DFT results

| Formula | Space group | System | Theory | Remark | Isotropic ⁸⁹Y hyperfine coupling a [MHz] | Axial ⁸⁹Y hyperfine coupling b (A∥ = a + 2b) [MHz] |
|---|---|---|---|---|---|---|
| cubic yttrium oxide | Ia-3 | V_{O}, charge -1, spin 1/2, about C1 symmetry, nucleus: Y with 5 O at 2.28 to 2.30 Å, 4.0 Å from the atom with the most spin | hybrid DFT (HSE06) | hardly checked against measurements for such a metal; the orbital term is left out, and may be large; the isotropic part lacks core polarization | -50.1 | -2.53 |